First-principles data

| Formula | Case | Functional | Remark | Result |
|---|---|---|---|---|
| an extra La atom in amorphous Y2O3 | charge +3, Fermi level at mid-gap, mean over cells' lowest sites | r²SCAN+rVV10 on r²SCAN geometries | not checked against measurements; a learned potential made the glass; the glass settled further in some cells | solution energy referenced to bulk La -5.73 eV; solution energy relative to an isolated La atom -9.95 eV |
| a-In-Ga-O (cation ratio In:Ga = 1:5) | O atom (bonded to 3 Ga; to 4 Ga without the defect; 2.93 Å from the defect) at an O vacancy holding two H (charge +2; as one H on metal and a hydroxyl; the missing O was bonded to 3 Ga; nearest metals Ga at 1.8 Å, Ga at 2.1 Å, Ga at 2.1 Å, Ga at 3.1 Å and Ga at 3.6 Å) | LAK on r²SCAN geometries | such values missed their lab check; a learned potential made the glass | nuclear quadrupole coupling constant C_Q of ¹⁷O 5.43 MHz |
| Al monomer on Rh(110) | - | transition-state theory on RPBE with PBEsol's prefactor | the same calculation in r2SCAN+rVV10 missed its lab check on barriers | hopping rate per path in the second easiest direction at 25 °C 2.9e-10 s⁻¹; hopping rate per path in the second easiest direction at 100 °C 8.3e-06 s⁻¹; hopping rate per path in the second easiest direction at 250 °C 1.0 s⁻¹; hopping rate per path in the second easiest direction at 400 °C 670 s⁻¹ |
| Sn at the Σ5 (310)[001] symmetric tilt grain boundary in fcc Ir | substitutional at Ir site, 1.07 solute atoms/nm² | r²SCAN | - | smallest distance between an tin atom and any iridium atom 2.76 Å; Bader charge qB of the Sn impurity 1.10 e; GB expansion along the plane normal, referenced to the clean GB 0.04 Å |
| Si3N4 on polar GaN surfaces | added O atom (bonded to 1 H at 0.96 Å and 1 Si at 1.64 Å with an angle of 122°; 1.2 Å into the amorphous Si3N4 from the interface at the N face (000-1) of GaN) at a Si dangling bond (backed by three N) with added OH (charge 0; 1.4 Å into the amorphous Si3N4 from the interface at the N face (000-1) of GaN) in a stack | r²SCAN ΔSCF on HSE06 geometries | atoms' shifts narrowly missed their lab check; one small model of the interface | O 1s BE referenced to the GaN VBM (calibrated to a single experimental peak) 530.44 eV |
| interstitial B near the interface of amorphous Al2O3 on amorphous InGaZn4O7 | 1.2 Å into the amorphous InGaZn4O7 from interface 1, bonded to 3 O at charge +3, bonded to 3 O at charge +1 | HSE06 | one site in one model; its depth differs with its charge; this method missed its lab check | isotropic hyperfine coupling constant A_iso of the 11B nucleus with the most spin density, charge state +2 614.9 MHz |
| C on the Si site at the coincidence interface between the (110) face of tetragonal MoSi2 and two graphene layers | one solute atom per 0.71 nm², matched at 4:13 surface cells, rotated by 13.9°, graphene strained by 2.1% and 1.8% | rev-vdW-DF2 | not checked against measurements; an idealized interface, with no sites tried inside the graphene | lowest segregation energy, referenced to a substitutional site in bulk MoSi2 (negative values favour segregation) -1.41 eV |
| SiH3N(CH3)2(ads) → SiH2N(CH3)2(ads) + H(ads) on WSi2(112) (tetragonal, Si termination, W precoverage 18.5 nm⁻²) | slab area 1.24 × 10⁻¹⁴ cm² per cell | optB88-vdW//rev-vdW-DF2 | the same calculation in rev-vdW-DF2 missed its lab check on clean surfaces' barriers; the saddle has no imaginary mode on a rigid slab; the layer is metastable; it binds differently on the clean surface | TS energy shift, covered minus clean surface, gas-referenced -2.72 eV |
| amorphous phase of In-Ga-Zn-O with 3:2:1 cation stoichiometry | O atom (neighbours Ga at 1.92 Å (which has 4 O), Ga at 1.96 Å (4 O), Ga at 1.97 Å (4 O), In at 2.45 Å (6 O); 2.22 Å from the defect) at an O vacancy (charge +2; the missing O was bonded to 1 In and 2 Ga; nearest metals Ga at 1.9 Å, Ga at 2.1 Å, In at 2.1 Å, In at 3.3 Å and Ga at 3.5 Å) | LAK on r²SCAN geometries | such values missed their lab check; a learned potential made the glass; includes a lasting rearrangement of the glass | nuclear quadrupole coupling constant C_Q of ¹⁷O 2.85 MHz; quadrupole asymmetry parameter η 0.21 |
| otherwise hydrogen-covered silicon (110) face | band of the Si-H stretch of SiH bonded to Ge and two Si (one mode per cell) at the reacting site after the step SiHCl3(g) → SiHCl2* + Cl* (at two bonded surface atoms (bare Ge and bare Ge)), computational cell 1.3 nm² in area | r²SCAN+rVV10 | not checked against measurements; the product may have lower forms | per-cell infrared absorption intensity for light polarized normal to the surface 3.6 km/mol |
| bare TiN(100) | surface Ti atom (bonded to 5 N, and to N of the adsorbate; 0.2 Å above the adsorbate-free surface's top heavy atom) beside the adsorbed product of the step SiH3(NiPr2) → SiH3* + NiPr2*, coverage 0.86 per nm² | RPBE ΔSCF on r²SCAN+rVV10 geometries | its lab check passed, but had no case like this; the product may have lower forms | binding energy offset of the titanium 2p3/2 photoemission peak from the substrate's own peak 0.50 eV |
| reaction ZrCp2Cl2* + Si* → ZrCp2Cl* + SiCl* on Si-terminated ZrSi2(021) (axes c < a < b) | - | optB88-vdW//rev-vdW-DF2 | this method puts whole depositions too far uphill | energy of reaction with all species adsorbed separately 0.16 eV |
| intermediate in the aqueous oxidation of the Si-H bond of SiH(GeH3)2-H (a cluster model of SiGe) by H2O2 with NH3 | 3 further explicit waters, etchant at 1 mol/L, its parts already together, multistep oxidation; at this point: adduct | B3LYP-D4/C-PCM | - | Si–H distance to the leaving group 1.492 Å; length of the new Si-O bond 1.890 Å; angle θ between the newly formed bond and the bond to the leaving group (LG) 91 degrees |
| AlN | Sc-Be pair (Sc_Al–Be_Al), charge +1, spin 1, about C1 symmetry, nucleus: Sc with 4 N at 2.02 to 2.14 Å, part of the defect, 3.77 Å from the atom with the most spin | r²SCAN on HSE06 geometries | transition-metal guests' couplings missed their lab check | isotropic ⁴⁵Sc hyperfine coupling constant A_iso 29.1 MHz; anisotropic hyperfine constant b of ⁴⁵Sc (A∥ = a + 2b) 13.1 MHz |
| gas-phase protolysis TiCpCl3 + HCl → TiCl4 + CpH | - | ωB97M-V//ωB97X-D3(BJ) | this method missed its lab check on activation energies | enthalpic barrier at 298 K from infinitely separated reactants along the singlet reaction path 154.7 kJ/mol |
| an O vacancy with added F near the interface of HfO2 on Si(001) | 1.1 Å into the amorphous HfO2 from interface 1, the upper (001) face of Si against HfO2 | r²SCAN | one site in one model; one charge is only metastable; includes a wider rearrangement of the stack; the same calculation in HSE06 missed its lab check | Fermi energy relative to the Si VBM at which charge states +1 and 0 are equally stable 1.46 eV; Fermi energy relative to the Si VBM at which charge states 0 and -1 are equally stable -0.01 eV |